## a-Si₃N₄ with an areal density of 4.3 per nm² for NH₂ and 4.3 per nm² for NH, reaction [C7H5O2]* + MoCl5 → Cl* + [C7H5O2]MoCl4 at a full inhibitor layer of benzoic acid (bound by PhCOOH + NH2* → C7H5O2* + NH3; 4.3 per nm²), less one molecule per cell,, cell footprint 1.16 nm², gas pressure set to 10 Pa
transition-state theory on r²SCAN+rVV10 results
remark: not checked against measurements; its edge-sharing tetrahedra may be unusually reactive; one patch of a glass that a learned potential made; the slab has a lower form; with estimated vibrations
log10(net TOF / s⁻¹) at 250 °C, without competing reactions: -17.5
log10(net TOF / s⁻¹) at 400 °C, without competing reactions: -14.1
log10(net TOF / s⁻¹) at 550 °C, without competing reactions: -11.8

## clean copper (111) surface, reaction [C6H4N3]* + Ru(tmm)(CO)3 → [C6H4N3]Ru(tmm)(CO)2* + CO (Ru(tmm)(CO)3 = tricarbonyl(trimethylenemethane)ruthenium) at a full inhibitor layer of benzotriazole (bound by benzotriazole → C6H4N3* + ½ H2; 4.7 per nm²), less one molecule per cell,, cell footprint 1.48 nm², gas pressure set to 10 Pa
transition-state theory on optB88-vdW//r²SCAN+rVV10 results
remark: not checked against measurements; with estimated vibrations
log10(net TOF / s⁻¹) at 150 °C, without competing reactions: -20.1
log10(net TOF / s⁻¹) at 250 °C, without competing reactions: -16.4
log10(net TOF / s⁻¹) at 350 °C, without competing reactions: -13.8